DFT results

Crystal	Symmetry	System	Functional	Computed minimum vertical band gap [eV]	measured
BaCaOS	P63mc	-	PBEsol	3.431	-
chalcopyrite magnesium germanium phosphide	-	-	HSE06	2.125	MgGeP2 (sphalerite, F-43m): band gap 2.0 eV
ZrSnO4	Cmmm	at 4 GPa	QSGW	5.307	-
chalcopyrite copper aluminum ditelluride	-	-0.8% biaxial strain in the (001) plane	M11	6.558	unstrained CuAlTe2 (I-42d): band gap 2.06 eV
SrPb3Te4	Cmmm	-	r²SCAN	1.329	-
Mg2OS	Pmmn	+1.6% biaxial strain in the (001) plane	HSE06	4.306	-
CdGa2Se4	P-42m	-	HSE06	2.014	CdGa2Se4 (thiogallate, I-4): smallest direct gap 2.32 eV (300 K, allowed transition, optical)
In3BP3Sb	Amm2	-	HSE06	0.951	-